Computed values

rev-vdW-DF2 run on SiH₂CH₃ on the Si-terminated TiSi₂(111) slab (Strukturbericht C54, initial Br adatom density 8.8 per nm²), 1.36 nm² surface supercell (remark: the surface itself rearranges; the layer rearranges into a higher form than its reference, and a lower one may exist; an adsorbed state may be short-lived; the layer has a lower arrangement that the search missed; the search may have missed a lower arrangement of the layer; may include a further rebuilding of the surface; the layer is metastable) finished: shortest adsorbate-surface Si-Si bond length = 2.39 angstrom, length of the C–H bond in the adsorbed state = 1.10 angstrom, length of the C–Si bond in the adsorbed state = 1.88 angstrom, length of the Si–H bond in the adsorbed state = 1.49 angstrom
rev-vdW-DF2 run on atomic Si adsorbed on Si-terminated TaSi2(10-12) precovered with 7.9 Si per nm², 1.53 nm² cell finished: shortest adsorbate-surface Si-Si bond length = 2.33 angstrom, shortest Si-Ta distance (adsorbate Si, surface Ta) = 2.86 angstrom
rev-vdW-DF2 run on SiH₂CH₃/NbSi₂(101̄2) (Si termination, CH₃ precoverage 7.8 nm⁻²), 1.53 nm² surface supercell (remark: the surface itself rearranges; the layer rearranges into a higher form than its reference, and a lower one may exist; an adsorbed state may be short-lived; may include a further rebuilding of the surface) finished: shortest adsorbate-surface Si-Si bond length = 2.50 angstrom, shortest Si-Nb distance (adsorbate Si, surface Nb) = 2.56 angstrom, shortest H-Nb distance (adsorbate H, surface Nb) = 1.86 angstrom, length of the C–H bond in the adsorbed state = 1.10 angstrom, length of the C–Si bond in the adsorbed state = 1.90 angstrom, d_max(Si-H) within the adsorbate = 1.83 angstrom
rev-vdW-DF2 run on SiHI₂ adsorbed on the (100) face of CoSi terminated by both cobalt and silicon and already bearing 13.7 silicon adatoms per square nanometer, 1.17 nm² surface supercell finished: shortest adsorbate-surface Si-Si bond length = 2.34 angstrom, d_max(I-Si) within the adsorbate = 2.49 angstrom, length of the Si–H bond in the adsorbed state = 1.49 angstrom
rev-vdW-DF2 run on SiH₃ adsorbed on Si-terminated PtSi(011) (axes b < a < c) carrying 15.8 preadsorbed Si per nm², 1.58 nm² surface supercell (remark: the surface itself rearranges; the layer rearranges into a lower form than its reference; the search may have missed a lower arrangement of the layer) finished: shortest adsorbate-surface Si-Si bond length = 2.35 angstrom, length of the Si–H bond in the adsorbed state = 1.49 angstrom
rev-vdW-DF2 run on SiClI adsorbed on the (010) surface of NiSi with mixed Ni/Si termination (lattice parameters b < a < c) finished: shortest adsorbate-surface Si-Si bond length = 2.33 angstrom, shortest I-Ni distance (adsorbate I, surface Ni) = 2.67 angstrom, length of the Cl–Si bond in the adsorbed state = 2.08 angstrom, length of the Si–I bond in the adsorbed state = 2.57 angstrom